Simulation summary

We ran EV93 on the (10-10) surface of Sc2SbSe (R-3m) (10.2 Å film) and found that its electron work function is 3.34 eV.
When a neutral Ni monovacancy (site 2 of 2) in CuNi₂O₆Te (R3) (40-atom simulation cell) is calculated with DFT (PBEsol), the average DOS within approximately ±0.4 eV of the Fermi level is 0.486 states/eV per atom, the near-EF spin polarization is -54.88 %, the total spin magnetic moment of the cell is 4 μB and the maximum spin magnetic moment on a single atom is 1.385 μB.
We ran HSE06+D3(BJ) on S₂Se₂TaW (Cm) and found that its computed E_gap is 0.00 eV.
Experiment gives CdS (P63mc) an ionisation energy of 7.21 eV. We ran r2SCAN meta-GGA on the (112̄0) surface plane of CdS (cadmium sulphide) (R3m) (10.3 Å thick film) and found that its VBM depth below vacuum is 6.29 eV.
When CoPdZr₄ (110) (P4/mcc) (9.1 Å thick film) is calculated with optPBE-vdW, the average DOS within approximately ±0.2 eV of the Fermi level is 1.118 states/eV per atom.
When Cr₃Mo₂V₄ (Cm) is calculated with r2SCAN meta-GGA (remark: doubtful: the reference from which the result counts may be unsound), the formation enthalpy is 0.01 eV/atom.
We ran r²SCAN+D4 on O substituting for F in Cs4HF3 (Pm-3m) (1 in 12) and found that its total spin magnetic moment of the cell is 1 μB and its maximum spin magnetic moment on a single atom is 0.953 μB.
We ran r2SCAN meta-GGA on the (001) surface of IrBiTe (P213) (6.5 Å film) and found that its surface energy σ is 0.82 J m⁻².